Relaxed structures from a DFT study of interstitial He at the 1/2⟨110⟩ 60° dislocation in Ir (Fm-3m)

They can include metastable forms and reference structures, such as a clean host or a free molecule. Learned potentials proposed many of the starting structures, and made any amorphous part.

The defect in the dipole's cell (HeIr630), relaxed in PBEsol with the first 423 atoms held:
631
Lattice="41.2196 0 -0.6772 1.2199 26.5685 0.7014 0 0 8.1259" pbc="T T T"
Ir 24.336 1.26 -0.314
Ir 26.027 3.374 -0.24
Ir 32.51 5.323 -0.163
Ir 27.737 5.492 -0.171
Ir 22.82 5.698 -0.175
Ir 37.247 5.254 -0.142
Ir 34.148 7.5 -0.118
Ir 38.822 7.468 -0.115
Ir 29.502 7.641 -0.119
Ir 24.94 7.872 -0.109
Ir 20.484 8.04 -0.073
Ir 35.735 9.694 -0.085
Ir 40.367 9.702 -0.11
Ir 31.114 9.81 -0.072
Ir 26.536 10.019 -0.053
Ir 16.011 7.983 0.024
Ir 21.998 10.23 -0.01
Ir 28.119 12.183 -0.007
Ir 23.564 12.403 0.025
Ir 17.475 10.246 0.074
Ir 19.005 12.484 0.07
Ir 25.146 14.57 0.064
Ir 15.953 14.682 0.139
Ir 20.551 14.695 0.09
Ir 22.118 16.889 0.12
Ir 12.946 10.178 0.213
Ir 14.444 12.432 0.158
Ir 11.351 14.57 0.23
Ir 23.715 19.074 0.159
Ir 25.382 21.24 0.206
Ir 11.497 7.925 0.259
Ir 9.859 12.287 0.304
Ir 23.893 25.694 0.313
Ir 8.376 9.992 0.387
Ir 5.27 12.09 0.448
Ir 6.76 14.384 0.36
Ir 2.274 7.549 0.544
Ir 6.922 7.704 0.468
Ir 3.773 9.811 0.503
Ir 2.463 0.949 0.604
Ir 3.997 3.19 0.607
Ir 0.762 5.301 0.563
Ir 5.506 5.436 0.586
Ir 7.292 1.122 0.678
Ir 8.803 3.365 0.669
Ir 10.305 5.602 0.677
Ir 12.145 1.304 0.775
Ir 17.028 1.386 0.948
Ir 13.699 3.519 0.879
Ir 21.9 1.357 1.022
Ir 18.641 3.585 1.041
Ir 28.447 3.265 1.122
Ir 23.597 3.489 1.104
Ir 15.245 5.711 1.092
Ir 34.88 5.274 1.2
Ir 39.614 5.263 1.228
Ir 30.131 5.398 1.186
Ir 25.317 5.599 1.183
Ir 20.22 5.746 1.175
Ir 36.484 7.469 1.239
Ir 41.159 7.496 1.235
Ir 31.819 7.558 1.235
Ir 27.206 7.746 1.238
Ir 18.258 8.008 1.315
Ir 22.705 7.995 1.259
Ir 33.421 9.737 1.276
Ir 38.051 9.682 1.26
Ir 28.818 9.905 1.289
Ir 24.265 10.141 1.319
Ir 19.733 10.259 1.379
Ir 25.842 12.299 1.363
Ir 21.284 12.469 1.398
Ir 27.432 14.466 1.405
Ir 22.851 14.649 1.43
Ir 6.988 25.452 1.382
Ir 13.752 7.978 1.495
Ir 15.216 10.219 1.49
Ir 16.726 12.467 1.462
Ir 13.652 14.636 1.533
Ir 18.251 14.704 1.465
Ir 24.428 16.827 1.468
Ir 15.171 16.891 1.512
Ir 19.802 16.921 1.481
Ir 12.038 19.034 1.535
Ir 16.707 19.131 1.51
Ir 21.382 19.122 1.511
Ir 8.789 21.141 1.481
Ir 13.537 21.285 1.504
Ir 18.272 21.353 1.531
Ir 10.291 23.387 1.456
Ir 15.081 23.522 1.514
Ir 11.82 25.629 1.454
Ir 12.154 12.372 1.579
Ir 9.054 14.484 1.645
Ir 10.546 16.768 1.584
Ir 7.398 18.868 1.626
Ir 23.007 21.306 1.554
Ir 24.653 23.467 1.613
Ir 19.867 23.557 1.579
Ir 16.652 25.742 1.564
Ir 21.483 25.749 1.647
Ir 9.222 7.81 1.74
Ir 10.664 10.097 1.656
Ir 7.565 12.187 1.735
Ir 5.95 16.577 1.71
Ir 26.309 25.604 1.682
Ir 6.079 9.893 1.807
Ir 4.466 14.286 1.794
Ir 1.602 3.119 1.934
Ir 3.131 5.362 1.928
Ir 4.603 7.618 1.871
Ir 1.461 9.747 1.895
Ir 2.972 12.011 1.86
Ir 4.875 1.031 1.997
Ir 6.399 3.274 1.99
Ir 7.892 5.521 1.958
Ir 9.719 1.218 2.072
Ir 11.224 3.461 2.081
Ir 14.583 1.353 2.225
Ir 19.468 1.397 2.347
Ir 16.165 3.555 2.34
Ir 12.782 5.647 2.277
Ir 24.336 1.26 2.395
Ir 21.138 3.581 2.435
Ir 26.027 3.374 2.469
Ir 32.51 5.323 2.546
Ir 27.737 5.492 2.538
Ir 17.706 5.741 2.507
Ir 22.82 5.698 2.534
Ir 37.247 5.254 2.567
Ir 34.148 7.5 2.59
Ir 38.822 7.468 2.594
Ir 29.502 7.641 2.589
Ir 24.94 7.872 2.6
Ir 20.484 8.04 2.636
Ir 35.735 9.694 2.624
Ir 40.367 9.702 2.598
Ir 31.114 9.81 2.636
Ir 16.011 7.983 2.732
Ir 26.536 10.019 2.656
Ir 21.998 10.23 2.698
Ir 28.119 12.183 2.702
Ir 23.564 12.403 2.733
Ir 17.475 10.246 2.783
Ir 19.005 12.484 2.778
Ir 25.146 14.57 2.772
Ir 15.953 14.682 2.848
Ir 20.551 14.695 2.799
Ir 17.486 16.921 2.847
Ir 22.118 16.889 2.828
Ir 6.395 21.055 2.807
Ir 11.166 21.22 2.848
Ir 7.888 23.301 2.78
Ir 12.688 23.464 2.837
Ir 9.407 25.544 2.772
Ir 12.946 10.178 2.922
Ir 14.444 12.432 2.867
Ir 11.351 14.57 2.938
Ir 12.857 16.839 2.896
Ir 9.711 18.96 2.923
Ir 14.371 19.093 2.871
Ir 19.045 19.142 2.863
Ir 23.715 19.074 2.867
Ir 25.382 21.24 2.915
Ir 15.905 21.333 2.87
Ir 20.639 21.343 2.898
Ir 17.475 23.554 2.904
Ir 14.233 25.7 2.857
Ir 11.497 7.925 2.968
Ir 9.859 12.287 3.013
Ir 8.244 16.68 2.993
Ir 22.258 23.529 2.953
Ir 23.893 25.694 3.022
Ir 19.07 25.762 2.969
Ir 8.376 9.992 3.096
Ir 6.76 14.384 3.069
Ir 6.922 7.704 3.177
Ir 3.773 9.811 3.212
Ir 5.27 12.09 3.156
Ir 2.463 0.949 3.312
Ir 3.997 3.19 3.316
Ir 0.762 5.301 3.272
Ir 5.506 5.436 3.295
Ir 2.274 7.549 3.253
Ir 7.292 1.122 3.386
Ir 8.803 3.365 3.377
Ir 10.305 5.602 3.386
Ir 12.145 1.304 3.484
Ir 13.699 3.519 3.587
Ir 17.028 1.386 3.657
Ir 21.9 1.357 3.731
Ir 18.641 3.585 3.749
Ir 28.447 3.265 3.831
Ir 23.597 3.489 3.813
Ir 15.245 5.711 3.801
Ir 34.88 5.274 3.908
Ir 39.614 5.263 3.937
Ir 30.131 5.398 3.894
Ir 25.317 5.599 3.892
Ir 20.22 5.746 3.883
Ir 36.484 7.469 3.947
Ir 41.159 7.496 3.944
Ir 31.819 7.558 3.943
Ir 27.206 7.746 3.947
Ir 18.258 8.008 4.023
Ir 22.705 7.995 3.968
Ir 33.421 9.737 3.985
Ir 38.051 9.682 3.968
Ir 28.818 9.905 3.998
Ir 24.265 10.141 4.028
Ir 19.733 10.259 4.088
Ir 25.842 12.299 4.071
Ir 21.284 12.469 4.106
Ir 27.432 14.466 4.114
Ir 22.851 14.649 4.139
Ir 6.988 25.452 4.091
Ir 13.752 7.978 4.203
Ir 15.216 10.219 4.199
Ir 16.726 12.467 4.17
Ir 13.652 14.636 4.241
Ir 18.251 14.704 4.174
Ir 24.428 16.827 4.177
Ir 15.171 16.891 4.221
Ir 19.802 16.921 4.19
Ir 12.038 19.034 4.244
Ir 16.707 19.132 4.218
Ir 21.382 19.122 4.219
Ir 8.789 21.141 4.19
Ir 13.537 21.285 4.213
Ir 18.272 21.353 4.239
Ir 10.291 23.387 4.164
Ir 15.081 23.522 4.222
Ir 11.82 25.629 4.163
Ir 12.154 12.372 4.288
Ir 10.546 16.768 4.292
Ir 7.398 18.868 4.335
Ir 23.007 21.306 4.263
Ir 24.653 23.467 4.322
Ir 19.867 23.557 4.287
Ir 16.652 25.742 4.273
Ir 9.222 7.81 4.449
Ir 10.664 10.097 4.365
Ir 7.565 12.187 4.444
Ir 9.054 14.484 4.353
Ir 5.95 16.577 4.419
Ir 26.309 25.604 4.39
Ir 21.483 25.749 4.355
Ir 6.079 9.893 4.516
Ir 4.466 14.286 4.503
Ir 1.602 3.119 4.642
Ir 3.131 5.362 4.637
Ir 4.603 7.618 4.579
Ir 1.461 9.747 4.604
Ir 2.972 12.011 4.569
Ir 4.875 1.031 4.705
Ir 6.399 3.274 4.699
Ir 7.892 5.521 4.667
Ir 9.719 1.218 4.78
Ir 11.224 3.461 4.79
Ir 14.583 1.353 4.933
Ir 16.165 3.555 5.048
Ir 12.782 5.647 4.985
Ir 24.336 1.26 5.103
Ir 19.468 1.397 5.056
Ir 21.138 3.581 5.144
Ir 26.027 3.374 5.178
Ir 27.737 5.492 5.246
Ir 17.706 5.741 5.216
Ir 22.82 5.698 5.243
Ir 32.51 5.323 5.254
Ir 37.247 5.254 5.275
Ir 34.148 7.5 5.299
Ir 38.822 7.468 5.302
Ir 29.502 7.641 5.298
Ir 24.94 7.872 5.308
Ir 20.484 8.04 5.344
Ir 35.735 9.694 5.333
Ir 40.367 9.702 5.307
Ir 31.114 9.81 5.345
Ir 16.011 7.983 5.441
Ir 26.536 10.019 5.365
Ir 21.998 10.23 5.407
Ir 28.119 12.183 5.411
Ir 23.564 12.403 5.442
Ir 17.475 10.246 5.492
Ir 19.005 12.484 5.487
Ir 25.146 14.57 5.481
Ir 20.551 14.695 5.508
Ir 22.118 16.889 5.537
Ir 6.395 21.055 5.516
Ir 7.888 23.301 5.489
Ir 12.688 23.464 5.546
Ir 9.407 25.544 5.481
Ir 12.946 10.178 5.63
Ir 14.444 12.432 5.576
Ir 11.351 14.57 5.647
Ir 15.953 14.682 5.556
Ir 12.857 16.839 5.605
Ir 17.486 16.921 5.556
Ir 9.711 18.96 5.631
Ir 14.371 19.093 5.58
Ir 19.045 19.142 5.572
Ir 23.715 19.074 5.576
Ir 11.166 21.22 5.557
Ir 25.382 21.24 5.623
Ir 15.905 21.333 5.579
Ir 20.639 21.343 5.607
Ir 17.475 23.554 5.613
Ir 14.233 25.7 5.565
Ir 11.497 7.925 5.676
Ir 9.859 12.287 5.722
Ir 8.244 16.68 5.702
Ir 22.258 23.529 5.662
Ir 23.893 25.694 5.73
Ir 19.07 25.762 5.678
Ir 8.376 9.992 5.804
Ir 6.76 14.384 5.778
Ir 6.922 7.704 5.885
Ir 3.773 9.811 5.921
Ir 5.27 12.09 5.865
Ir 2.463 0.949 6.021
Ir 3.997 3.19 6.024
Ir 0.762 5.301 5.981
Ir 5.506 5.436 6.003
Ir 2.274 7.549 5.961
Ir 7.292 1.122 6.095
Ir 8.803 3.365 6.086
Ir 10.305 5.602 6.094
Ir 12.145 1.304 6.192
Ir 13.699 3.519 6.296
Ir 17.028 1.386 6.366
Ir 21.9 1.357 6.439
Ir 28.447 3.265 6.539
Ir 23.597 3.489 6.521
Ir 18.641 3.585 6.458
Ir 15.245 5.711 6.509
Ir 34.88 5.274 6.617
Ir 39.614 5.263 6.645
Ir 30.131 5.398 6.603
Ir 25.317 5.599 6.6
Ir 20.22 5.746 6.592
Ir 36.484 7.469 6.656
Ir 41.159 7.496 6.652
Ir 31.819 7.558 6.652
Ir 27.206 7.746 6.655
Ir 18.258 8.008 6.732
Ir 22.705 7.995 6.677
Ir 33.421 9.737 6.694
Ir 38.051 9.682 6.677
Ir 28.818 9.905 6.707
Ir 24.265 10.141 6.737
Ir 19.733 10.259 6.796
Ir 25.842 12.299 6.78
Ir 21.284 12.469 6.815
Ir 27.432 14.466 6.823
Ir 22.851 14.649 6.848
Ir 6.988 25.452 6.799
Ir 13.752 7.978 6.912
Ir 15.216 10.219 6.908
Ir 16.726 12.467 6.879
Ir 18.251 14.704 6.882
Ir 24.428 16.827 6.886
Ir 15.171 16.891 6.929
Ir 19.802 16.921 6.899
Ir 16.707 19.132 6.927
Ir 21.382 19.122 6.928
Ir 8.789 21.141 6.899
Ir 13.537 21.285 6.922
Ir 18.272 21.353 6.948
Ir 10.291 23.387 6.873
Ir 15.081 23.522 6.931
Ir 11.82 25.629 6.871
Ir 12.154 12.372 6.997
Ir 13.652 14.636 6.95
Ir 10.546 16.768 7.001
Ir 7.398 18.868 7.043
Ir 12.038 19.034 6.952
Ir 23.007 21.306 6.971
Ir 24.653 23.467 7.03
Ir 19.867 23.557 6.996
Ir 16.652 25.742 6.982
Ir 10.664 10.097 7.074
Ir 9.054 14.484 7.062
Ir 5.95 16.577 7.128
Ir 26.309 25.604 7.099
Ir 21.483 25.749 7.064
Ir 9.222 7.81 7.158
Ir 6.079 9.893 7.224
Ir 7.565 12.187 7.153
Ir 4.466 14.286 7.211
Ir 3.131 5.362 7.346
Ir 4.603 7.618 7.288
Ir 1.461 9.747 7.313
Ir 2.972 12.011 7.277
Ir 4.875 1.031 7.414
Ir 1.602 3.119 7.351
Ir 6.399 3.274 7.407
Ir 7.892 5.521 7.376
Ir 9.719 1.218 7.489
Ir 11.224 3.461 7.498
Ir 14.583 1.353 7.642
Ir 12.782 5.647 7.694
Ir 19.468 1.397 7.765
Ir 16.165 3.555 7.757
Ir 21.138 3.581 7.852
Ir 17.706 5.741 7.925
Ir 6.395 21.055 8.225
Ir 7.888 23.301 8.198
Ir 9.407 25.544 8.19
Ir 12.857 16.839 8.313
Ir 17.486 16.921 8.265
Ir 9.711 18.96 8.34
Ir 14.371 19.093 8.289
Ir 19.045 19.142 8.28
Ir 11.166 21.22 8.266
Ir 15.905 21.333 8.287
Ir 20.639 21.343 8.316
Ir 12.688 23.464 8.254
Ir 17.475 23.554 8.321
Ir 14.233 25.7 8.274
Ir 8.244 16.68 8.411
Ir 22.258 23.529 8.371
Ir 19.07 25.762 8.387
Ir 34.021 0.855 -0.252
Ir 29.186 1.049 -0.293
Ir 38.844 0.848 -0.176
Ir 35.645 3.048 -0.186
Ir 30.857 3.17 -0.222
Ir 40.428 3.071 -0.127
Ir 37.292 11.895 -0.066
Ir 38.828 14.121 -0.059
Ir 40.347 16.359 -0.081
Ir 41.821 18.61 -0.08
Ir 32.692 11.986 -0.033
Ir 34.27 14.158 -0.001
Ir 29.708 14.349 0.035
Ir 35.838 16.339 0.025
Ir 31.292 16.521 0.079
Ir 26.73 16.738 0.106
Ir 37.364 18.562 0.063
Ir 32.883 18.682 0.14
Ir 28.341 18.9 0.154
Ir 30.072 21.055 0.216
Ir 34.552 20.767 0.262
Ir 40.358 20.892 0.335
Ir 31.868 23.181 0.278
Ir 27.043 23.386 0.268
Ir 28.724 25.509 0.338
Ir 3.668 16.476 0.44
Ir 36.95 23.041 0.397
Ir 33.586 25.265 0.377
Ir 2.175 14.205 0.511
Ir 41.836 23.093 0.516
Ir 38.507 25.213 0.455
Ir 0.672 11.948 0.551
Ir 36.428 0.827 1.136
Ir 31.608 0.94 1.077
Ir 26.762 1.156 1.052
Ir 33.257 3.085 1.149
Ir 38.033 3.044 1.194
Ir 41.109 14.15 1.25
Ir 34.99 11.924 1.307
Ir 39.592 11.909 1.263
Ir 30.402 12.075 1.335
Ir 36.552 14.109 1.328
Ir 38.092 16.336 1.336
Ir 3.974 20.988 1.344
Ir 2.15 25.293 1.282
Ir 31.989 14.249 1.371
Ir 33.564 16.405 1.408
Ir 29.017 16.632 1.449
Ir 35.136 18.547 1.447
Ir 39.572 18.61 1.384
Ir 5.487 23.211 1.392
Ir 30.624 18.793 1.504
Ir 26.037 18.996 1.513
Ir 37.912 20.848 1.613
Ir 32.388 20.937 1.6
Ir 27.715 21.153 1.565
Ir 29.437 23.287 1.629
Ir 34.325 23.02 1.672
Ir 31.144 25.399 1.702
Ir 2.845 18.652 1.841
Ir 39.372 23.044 1.79
Ir 36.021 25.182 1.764
Ir 0.054 0.896 1.914
Ir 1.393 16.4 1.876
Ir 40.936 25.25 1.878
Ir 29.185 1.05 2.417
Ir 34.026 0.85 2.46
Ir 38.854 0.854 2.537
Ir 35.643 3.049 2.523
Ir 30.858 3.168 2.486
Ir 1.522 20.938 2.486
Ir 40.427 3.07 2.582
Ir 37.293 11.895 2.642
Ir 40.348 16.363 2.624
Ir 41.822 18.599 2.625
Ir 32.692 11.986 2.676
Ir 38.826 14.124 2.652
Ir 34.268 14.161 2.707
Ir 29.713 14.358 2.744
Ir 35.836 16.331 2.731
Ir 3.062 23.126 2.676
Ir 4.568 25.361 2.697
Ir 31.296 16.517 2.786
Ir 26.729 16.738 2.815
Ir 37.326 18.584 2.787
Ir 32.891 18.667 2.837
Ir 28.345 18.905 2.865
Ir 35.38 20.844 2.893
Ir 30.063 21.054 2.927
Ir 40.333 20.882 3.038
Ir 31.859 23.175 2.988
Ir 27.043 23.386 2.978
Ir 28.722 25.51 3.047
Ir 3.668 16.475 3.148
Ir 5.111 18.753 3.073
Ir 36.91 22.989 3.08
Ir 33.573 25.278 3.075
Ir 2.176 14.204 3.218
Ir 41.824 23.086 3.223
Ir 38.491 25.207 3.174
Ir 0.673 11.945 3.259
Ir 36.43 0.827 3.844
Ir 31.609 0.941 3.788
Ir 26.761 1.156 3.761
Ir 38.033 3.045 3.904
Ir 33.255 3.092 3.858
Ir 34.99 11.924 4.015
Ir 39.592 11.907 3.971
Ir 30.402 12.075 4.042
Ir 36.55 14.11 4.041
Ir 41.11 14.146 3.954
Ir 38.09 16.344 4.037
Ir 2.146 25.289 3.992
Ir 31.988 14.249 4.083
Ir 33.564 16.408 4.117
Ir 39.566 18.603 4.084
Ir 4.004 20.986 4.057
Ir 5.493 23.214 4.099
Ir 29.019 16.634 4.158
Ir 35.118 18.554 4.162
Ir 30.632 18.792 4.208
Ir 26.035 18.995 4.221
Ir 32.416 20.939 4.244
Ir 37.83 20.837 4.307
Ir 27.703 21.153 4.275
Ir 29.443 23.29 4.337
Ir 34.362 23.052 4.353
Ir 31.148 25.401 4.409
Ir 2.848 18.653 4.544
Ir 39.355 23.02 4.504
Ir 36.041 25.181 4.474
Ir 0.051 0.892 4.622
Ir 1.395 16.398 4.583
Ir 40.926 25.239 4.586
Ir 29.185 1.049 5.127
Ir 38.837 0.841 5.24
Ir 34.025 0.855 5.166
Ir 35.644 3.048 5.232
Ir 30.857 3.168 5.195
Ir 1.538 20.938 5.183
Ir 40.423 3.065 5.291
Ir 40.348 16.356 5.328
Ir 41.828 18.594 5.323
Ir 37.293 11.895 5.35
Ir 32.692 11.987 5.384
Ir 38.828 14.12 5.357
Ir 34.268 14.16 5.418
Ir 35.833 16.349 5.438
Ir 3.075 23.128 5.381
Ir 4.572 25.363 5.404
Ir 29.71 14.352 5.454
Ir 31.295 16.522 5.493
Ir 26.73 16.738 5.523
Ir 37.325 18.602 5.525
Ir 32.903 18.696 5.544
Ir 28.342 18.902 5.571
Ir 34.72 20.783 5.567
Ir 30.065 21.054 5.616
Ir 40.395 20.865 5.741
Ir 31.863 23.185 5.693
Ir 27.041 23.386 5.687
Ir 5.11 18.755 5.783
Ir 36.802 22.892 5.798
Ir 33.587 25.27 5.779
Ir 28.723 25.508 5.755
Ir 2.175 14.205 5.928
Ir 3.668 16.475 5.857
Ir 41.842 23.089 5.93
Ir 38.464 25.183 5.873
Ir 0.672 11.948 5.969
Ir 31.613 0.936 6.495
Ir 26.761 1.156 6.47
Ir 36.424 0.826 6.553
Ir 38.034 3.044 6.612
Ir 33.256 3.088 6.566
Ir 34.991 11.923 6.724
Ir 39.591 11.908 6.68
Ir 36.549 14.114 6.745
Ir 41.108 14.151 6.666
Ir 38.092 16.333 6.74
Ir 2.151 25.292 6.698
Ir 30.402 12.074 6.751
Ir 31.987 14.251 6.791
Ir 33.556 16.4 6.827
Ir 39.592 18.56 6.772
Ir 3.987 20.988 6.762
Ir 5.492 23.213 6.809
Ir 29.02 16.635 6.867
Ir 35.12 18.538 6.881
Ir 30.629 18.794 6.915
Ir 26.036 18.997 6.93
Ir 38.124 20.8 6.992
Ir 32.374 20.943 6.952
Ir 27.741 21.155 6.981
Ir 29.448 23.291 7.047
Ir 34.343 23.043 7.072
Ir 31.146 25.4 7.119
Ir 39.403 23.062 7.211
Ir 36.016 25.168 7.178
Ir 0.059 0.899 7.332
Ir 1.393 16.4 7.294
Ir 2.845 18.653 7.256
Ir 40.953 25.257 7.292
He 36.236 20.826 7.598
Ir 1.551 20.941 7.905
Ir 3.071 23.133 8.09
Ir 4.573 25.364 8.113
Ir 5.108 18.755 8.492
